Computed values

Compound, Space group, Functional, Result
triclinic C₅H₁₀N₂O₈Zn, P1̄, r2SCAN+rVV10, H–O nearest-neighbor distance 0.98 Å; N–H nearest-neighbor distance 1.03 Å; H–C nearest-neighbor distance 1.08 Å; C–O nearest-neighbor distance 1.24 Å; distance between nearest nitrogen atoms 1.32 Å; N–C nearest-neighbor distance 1.34 Å
triclinic C₁₀H₈CoN₂O₆V₂, P1̄, r2SCAN+rVV10, elastic constant C11 44.3 GPa; elastic constant C12 17.8 GPa; elastic constant C13 34.6 GPa; elastic constant C22 39.9 GPa; elastic constant C23 12.8 GPa; elastic constant C33 81.7 GPa